Computed values

Calculations on the (110) facet of tetragonal Sc₃BC₃ (space group No. 123) with r²SCAN yield a work function of 3.76 eV.